- Ge3N4 (space group I-43d), Ga substituting for Ge, 1 in 12: revPBE net spin magnetic moment per cell 1 μB, highest spin moment of any atom 0.036 μB
- CuPt-ordered InAlP2 (space group R3m), neutral P vacancy (next to 3 Al and 1 In), 28-atom cell: PBE+D3(BJ) net spin magnetic moment per cell 1 μB, highest spin moment of any atom 0.050 μB
- rock-salt ScN, V_Sc⁰, supercell of 32 atoms: GGA-PBE net spin magnetic moment per cell 1.002 μB, highest spin moment of any atom 0.083 μB
- NaH₆TeO₆F (space group No. 146), Hᵢ⁰, supercell of 30 atoms: GGA-PBE (remark: doubtful) net spin magnetic moment per cell 1 μB, highest spin moment of any atom 0.204 μB
- Cs₂O (space group No. 166), V_Cs⁰, supercell of 36 atoms: PBE+D3 net spin magnetic moment per cell 0.999 μB, highest spin moment of any atom 0.159 μB
- ScSbSeTe2 (space group Cm), Ge substituting for Sc (9-fold site), 1 in 6: PBE+D3(BJ) (remark: doubtful) net spin magnetic moment per cell 0.225 μB, highest spin moment of any atom 0.046 μB
- La₂O₃ (space group No. 12), N_O (12-fold site), -4.5% (112̄0) epitaxial strain, dopant fraction 1/15: GGA-PBEsol net spin magnetic moment per cell 1 μB, highest spin moment of any atom 0.689 μB
- VW₂NbS₈ (space group No. 25), Vac_S⁰ (site 4 of 4), supercell of 24 atoms: GGA-PBE (remark: doubtful) net spin magnetic moment per cell 0.000 μB
- In₂GaAlP₄ (space group No. 156), Hg_Al, 1 out of 4: LDA (remark: doubtful) net spin magnetic moment per cell 0.001 μB, highest spin moment of any atom 0.000 μB
- La₃Al₃N₂O₆ (space group No. 8), V_Al⁰ (3-fold site), supercell of 28 atoms: PBE+D3 net spin magnetic moment per cell 1 μB, highest spin moment of any atom 0.350 μB
- LaScTa₂O₈ (space group No. 1), P_O (site 3 of 8), 1 out of 16: LDA net spin magnetic moment per cell 1 μB, highest spin moment of any atom 0.329 μB
- Al₄Te₂SeS (space group No. 6), P_S, 1 out of 4: RPBE (remark: doubtful: the moment doesn't fit the electron count, so bands are partly filled on this k-mesh) net spin magnetic moment per cell 0.890 μB, highest spin moment of any atom 0.331 μB
- ScCdAlO₄ (space group No. 160), V_Cd⁰, supercell of 28 atoms: LDA net spin magnetic moment per cell 2 μB, highest spin moment of any atom 0.334 μB
- In₂Ga₄AlP₇ (space group No. 44), V_P⁰ (site 4 of 7), supercell of 28 atoms: LAK (remark: doubtful) net spin magnetic moment per cell 0.500 μB, highest spin moment of any atom 0.038 μB
- Cs₂TeCl₆ (space group No. 225), Mo_Te, 1 out of 4: LDA net spin magnetic moment per cell 1.998 μB, highest spin moment of any atom 1.515 μB
- Ca3AsSb (space group Pmm2), La substituting for Ca (6-fold site), under -1% of biaxial strain in the (001) plane (on the ordered crystal's own axes), 5.56% La: GGA-PBE (remark: doubtful) net spin magnetic moment per cell 0.335 μB, highest spin moment of any atom 0.032 μB